Formula & Symmetry & Case & Functional & Remark & Result & lab value \\
\hline
hexagonal La3 Pb2 Pd3 & P6$_3$/mcm & - & GGA-PBEsol & - & net spin moment 0.00 μB/atom & - \\
hexagonal Ru3 Sb1 & P6$_3$/mmc & - & r²SCAN & - & calculated VBM–CBM gap 0.00 eV & - \\
orthorhombic Cu1 F4 Sr1 & Pnma & - & r²SCAN+rVV10 & - & maximum local magnetic moment 0.75 Bohr magnetons; J$_s$ 0.00 T; energy gain of the FM state over the most stable alternative spin configuration -5 meV per magnetic atom & - \\
monoclinic Ga1 Te5 Y5 & C2/m & - & r²SCAN+rVV10 & - & rigidity modulus 33 GPa; Young's modulus (Y) 80 GPa & - \\
trigonal B5 C1 P5 Si1 & P3m1 & - & r²SCAN+rVV10 & - & crystal density 3.02 g/cm³; atomization energy per atom 5.56 eV atom⁻¹ & - \\
Ba3AgIO7 & Cmcm & - & r²SCAN & - & formation energy from the elements -1.86 eV atom⁻¹ & - \\
Pt2AuAl & I4/mcm & - & r²SCAN & - & formation energy from the elements -0.59 eV atom⁻¹ & - \\
LuNi4Sn & F-43m & (100) surface & r²SCAN & on (100), nearest to Ni & r2SCAN final-state (FS) energy of NH$_3$ split into neighbouring adsorbates -1.59 eV & - \\
triclinic Li1 O28 S1 V7 Zn7 & P1 & - & r²SCANh & - & net spin moment 0.00 μB/atom & - \\
V2GaC & P63/mmc & (10-11) surface & r²SCAN & - & surface energy γ 2.34 J/m2 & - \\
orthorhombic Al3 Nb2 Sc1 & Cmmm & - & r²SCAN & - & rigidity modulus 60 GPa; Young's modulus (Y) 155 GPa & - \\
hexagonal B12 Mo2 V3 & P6/mmm & (0001)-oriented surface & r²SCAN & - & surface energy γ 1.14 J/m2 & - \\
eta-Mo$_6$Ni$_6$C & - & (100)-oriented surface & RPBE & - & E$_{ad}$ of H using RPBE -0.62 eV; adsorption energy of CO calculated with the RPBE functional -1.49 eV; DFT-RPBE adsorption energy of atomic hydrogen minus that of CO 0.86 eV & - \\
Ru11HClO47 & P1 & - & rev-vdW-DF2 & - & crystal density 3.35 g/cm³; E$_{hull}$ (compound itself excluded from the hull) 29 meV/atom & - \\
orthorhombic Ga1 N1 O1 Zn1 & Pmn2$_1$ & - & the study of doping limits (r²SCAN, against HSE06's band edges) & - & p-type Fermi level limit above E$_v$ 1.85 eV; E$_C$ − E$_F$ at the n-type doping limit -0.49 eV; lower of the n-type and p-type doping limits -0.49 eV & - \\
γ-WO$_3$ & - & - & r²SCAN+U & - & crystal density 7.21 g/cm³; E$_{hull}$ (compound itself excluded from the hull) -57 meV/atom & density 7.16 g/cm³ (crystalline, approximate) \\